Computed values

Q: What does r²SCAN+rVV10 give for an S vacancy with added 2 F near the interface of amorphous Al2O3 on monolayer MoS2 (1.5 Å into the monolayer MoS2 from interface 1) (remark: one site in one model; includes a wider rearrangement of the stack; its depth differs with its charge; not checked against measurements)?
A: The binding energy of 2 F relative to free atoms (positive = bound), in charge state 0 before and after is 8.39 eV, the binding energy (positive if bound) relative to 2 free F atoms (Fermi level at the VBM of monolayer MoS2) is 8.39 eV and the binding energy (positive if bound) relative to 2 free F atoms (Fermi level at mid-gap of monolayer MoS2) is 8.39 eV.

Q: What does DFT (r2SCAN) give for O vacancy with 2 added F atoms near the amorphous HfO$_{2}$/amorphous SiO$_{2}$ interface (a-HfO$_{2}$ side of interface 1, d = 2.0 Å) (remark: one site in one model; the defect moves or rebonds away from this site; a lower structure may be missing; not checked against measurements)?
A: The binding energy of 2 F relative to free atoms (positive = bound), in charge state +2 before and after is 6.60 eV, the E$_{b}$ relative to 2 free F atoms (positive if bound), E$_{F}$ at the VBM of a-HfO$_{2}$ is 6.60 eV and the passivation energy gain relative to 2 free F atoms (positive = bound), for a midgap Fermi level in a-HfO$_{2}$ is 10.48 eV.

Q: What does hybrid DFT (HSE06) give for a regular Si-Si bond with added 2 F near the interface of SiO2 on relaxed Si0.5Ge0.5(001) (0.7 Å deep in Si$_{0.5}$Ge$_{0.5}$, measured from interface 2) (remark: one site in one model; not checked against measurements)?
A: The binding energy of 2 F relative to free atoms (positive = bound), in charge state 0 before and after is 9.07 eV, the binding energy vs. 2 free F atoms (bound if > 0), Fermi energy at the valence-band maximum of Si$_{0.5}$Ge$_{0.5}$ is 9.07 eV, the binding energy relative to 2 free F atoms (positive if bound), Fermi level at mid-gap of Si$_{0.5}$Ge$_{0.5}$ is 9.07 eV and the energy gained on binding 2 isolated fluorine atoms, Fermi level at the CBM of Si$_{0.5}$Ge$_{0.5}$ is 9.07 eV.